When cubic ScLi₃ [Pm-3m, no. 221] is calculated with PET-OMat-S (machine-learned potential) (remark: doubtful: the cell and its end members may not have kept one structure), the ΔH_mix from the Fm-3m end members Sc and Li is 236.2 meV atom⁻¹. We ran PBEsol on a slab model of the (100) surface of BiIn (thickness ≈ 10 Å, P substituted for the outermost Bi) (remark: doubtful) and found that its mean density of states in a window of roughly ±0.2 eV centred on E_F is 0.280 states/eV per atom. We ran PET-OMat-S+D3(BJ) (machine-learned potential) on monoclinic KRbSe₃ [Cm, no. 8] and found that its compression modulus is 18 GPa. We ran PBEsol on rhombohedral AgNi₃Al₄ [R-3m, no. 166] and found that its mean density of states in a window of roughly ±0.4 eV centred on E_F is 0.441 states/eV per atom. We ran MACE-MPA-0 (machine-learned potential) on a neutral Te interstitial in CsGdCdTe3 [Cmcm] (36-atom cell, from the pure elements) and found that its E_f is 1.1 eV. We ran Stillinger-Weber (force field) on Hg4Te3Se [P-43m] and found that its mean atomic volume is 32 Å³ per atom. We ran r2SCAN on a (100) slab of monoclinic Cu₂Co [C2/m, no. 12] (thickness t = 18.4 Å) and found that its vacuum work function is 4.9 eV. We ran PBE on a (010) slab of monoclinic SiO₂ [Cc, no. 9] (thickness t = 4.4 Å) and found that its specific surface energy is 0.5 J/m^2. When SiO2 (amorphous) is measured, the mean surface energy is 0.259 J/m² (296 K, heat of solution). We ran PBE on trigonal Ni₃Al₂Be [P-3m1, no. 164] and found that its compression modulus is 163 GPa. We ran r2SCAN+D3(BJ) on a neutral sulfur monovacancy (V_S) in hexagonal MoWS₂Te₂ [P-6m2, no. 187] (supercell of 24 atoms) (remark: doubtful) and found that its net spin magnetic moment per cell is 0.244 μB and its highest spin moment of any atom is 0.053 μB. We ran PET-OMat-S (machine-learned potential) on a neutral oxygen monovacancy (V_O) (site 2 of 3) in theta-Al₂O₃ (supercell size: 30 atoms, chemical potential limit: Al-rich) and found that its E_f is 1.1 eV. We ran LDA (VWN) on Se substituting for N (site 2 of 2) in delta-MoN [P63mc] (12.5% Se) and found that its mean density of states in a window of roughly ±0.4 eV centred on E_F is 0.428 states/eV per atom.